an As dangling bond (backed by one Al, one Ga and one In) with added SH near the interface of Al2O3 on As-terminated In0.5Ga0.5As(001) (0.8 Å into the In0.5Ga0.5As from interface 2, the lower As-terminated (001) face of In0.5Ga0.5As against Al2O3) was studied in HISS (remark: one site in one model; the carrier is trapped on other atoms nearby; the site was built around H, so may be tight; a lower structure may be missing; the passivant also bonds to other atoms; includes a wider rearrangement of the stack; a nearby site is lower; a lower state of another sort isn't counted; not checked against measurements), where its EB vs. free SH radical, positive if bound, constant charge 0 equals 2.07 eV. Within r²SCAN, a single oxygen vacancy with an added SH unit near the amorphous Al2O3/amorphous InGaZnO4 heterointerface (0.2 Å into the amorphous InGaZnO4 from interface 1) (remark: one site in one model; a lower structure may be missing; the passivant doesn't stay bonded at the defect; an unsure charge correction; not checked against measurements) is found to have a binding energy relative to an isolated SH radical (positive if bound) with the Fermi level at the valence band maximum of amorphous InGaZnO4 of 4.79 eV and a binding energy relative to an isolated SH radical (positive if bound) with the Fermi level at midgap of amorphous InGaZnO4 of 2.53 eV.